Q: What does GGA-PBEsol give for P substituting for Sc at the Σ5 (310)[001] symmetric tilt grain boundary in L12 Al3Sc (one solute atom per 1.06 nm²) (remark: not checked against measurements; the solute relaxes over 1 Å off that site)?
A: The energy change on moving the solute from a substitutional site in bulk Al₃Sc to the most stable segregation site is -1.48 eV.

Task: estimate the r²SCAN result for S substituting for Al at the coincidence interface of Al3Sc(111) with Ru(0001) (substituting for Al 1.5 Å from the interface plane, one solute atom per 0.87 nm², matched at 3:13 surface cells, rotated by 16.1°, Ru strained by 2.7% and 2.7%) (remark: not checked against measurements; an idealized interface, with no sites tried inside the Ru; the two sides sheared, so it depends on the coverage).
Answer: energy change on moving the solute from a substitutional site in bulk Al₃Sc to the segregation site -1.03 eV

Task: estimate the r²SCAN result for Cl substituting for Al at the coincidence interface of Al3Sc(111) with N-terminated WC-type TaN(0001) (one solute atom per 0.87 nm², matched at 1:4 surface cells, rotated by 0°, TaN strained by -1.6% and -1.6%) (remark: not checked against measurements; an idealized interface, with no sites tried inside the TaN).
Answer: energy change on moving the solute from a substitutional site in bulk Al₃Sc to the most stable segregation site -1.06 eV

Task: estimate the r²SCAN result for S substituting for Sc at the coincidence interface of Al3Sc(111) with Si-terminated 3C-SiC(111) (substituting on the most compressed Sc site, one solute atom per 1.16 nm², matched at 4:13 surface cells, rotated by 13.9°, SiC strained by 4.1% and 4.1%) (remark: not checked against measurements; an idealized interface, with no sites tried inside the SiC).
Answer: energy change on moving the solute from a substitutional site in bulk Al₃Sc to the segregation site -2.36 eV

Task: estimate the r²SCAN result for S on the Sc site at the coincidence interface between Al₃Sc(111) and O-terminated α-quartz SiO₂(0001) (substituting for Sc 0.7 Å from the interface plane, one solute atom per 0.87 nm², matched at 3:4 surface cells, rotated by 30°, SiO2 strained by 1.7% and 1.7%) (remark: not checked against measurements; an idealized interface, with no sites tried inside the SiO2; the partner has distorted; a lower structure may exist; the solute relaxes over 1 Å off that site).
Answer: energy change on moving the solute from a substitutional site in bulk Al₃Sc to the segregation site -1.65 eV

Task: estimate the r²SCAN result for Al-site S at the commensurate Al₃Sc(111)/TiN(111) heterointerface, Ti-terminated on the TiN side (substituting for Al 3.6 Å from the interface plane, one solute atom per 0.87 nm², matched at 1:4 surface cells, rotated by 0°, TiN strained by -3.4% and -3.4%) (remark: not checked against measurements; an idealized interface, with no sites tried inside the TiN).
Answer: energy change on moving the solute from a substitutional site in bulk Al₃Sc to the segregation site -0.27 eV

Task: estimate the r2SCAN+rVV10 result for Sc substituting for Al at the coincidence interface of Al3Sc(111) with two sheets of graphene (substituting for Al 0.6 Å from the interface plane, one antisite atom per 0.87 nm², matched at 3:16 surface cells, rotated by 30°, graphene strained by 1.8% and 1.8%) (remark: not checked against measurements; an idealized interface, with no sites tried inside the graphene; the antisite atom relaxes over 1 Å off that site).
Answer: energy change on moving the solute from a substitutional site in bulk Al₃Sc to the segregation site -1.20 eV

Task: estimate the r²SCAN result for Cl in place of an interfacial Al atom in the Al₃Sc(111)/Ti(0001) coincidence cell (one solute atom per 0.87 nm², matched at 1:4 surface cells, rotated by 0°, Ti strained by -1.6% and -1.6%) (remark: not checked against measurements; an idealized interface, with no sites tried inside the Ti).
Answer: energy change on moving the solute from a substitutional site in bulk Al₃Sc to the most stable segregation site -1.30 eV